Within r²SCAN, FeRh3 (space group Pm-3m) is found to have a magnetization M of 0.00 Bohr magnetons per atom.
Within r2SCAN+rVV10, rhombohedral V₂O₃(SO₄)₂ (space group R32) is found to have a magnetization M of 0.00 Bohr magnetons per atom.
Within HSE, tetragonal Ba₂CuScO₄ (space group P4/mmm) is found to have a magnetization M of 0.00 Bohr magnetons per atom.
orthorhombic VWTe₄ (space group Pmn2₁) was studied in r2SCAN+rVV10, where its magnetization M equals 0.00 Bohr magnetons per atom.
Within r²SCAN, NaPt2Al4 (space group P-3m1) is found to have a magnetization M of 0.00 Bohr magnetons per atom.
Sr2CoTaO6 (space group P-62c) was studied in r²SCAN, where its magnetization M equals 0.00 Bohr magnetons per atom.
Within r2SCAN+rVV10, MgGeSb2 (space group I-42d) is found to have a magnetization M of 0.00 Bohr magnetons per atom.
Within r²SCAN, Mo6Os (space group C2/m) is found to have a magnetization M of 0.00 Bohr magnetons per atom.
Within HSE, orthorhombic NaLaSiO₄ (space group Pnma) is found to have a magnetization M of 0.00 Bohr magnetons per atom.
tetragonal KTa₉Nb₄Bi₂ (space group P4/nmm) was studied in r²SCAN, where its magnetization M equals 0.00 Bohr magnetons per atom.
Within r²SCAN, cubic Sr₃Pd₄H₁₂ (space group Im3̄m) is found to have a magnetization M of 0.00 Bohr magnetons per atom.
Within r2SCAN+rVV10, orthorhombic Cs₅Ba₄Nb₄O₁₆ (space group Cmmm) is found to have a magnetization M of 0.00 Bohr magnetons per atom.
RhTaO4 (space group I41md) was studied in HSE, where its magnetization M equals 0.00 Bohr magnetons per atom.
Within r²SCAN, orthorhombic Ag₅Nb₈O₂₄ (space group P222) (remark: the magnetic order is undecided) is found to have a magnetization M of 0.08 Bohr magnetons per atom.
Within r²SCAN, hexagonal Ti₃SiB₄ (space group P6̄m2) is found to have a magnetization M of 0.00 Bohr magnetons per atom.
Hf4TaN5 (space group I4/m) was studied in r²SCAN, where its magnetization M equals 0.00 Bohr magnetons per atom.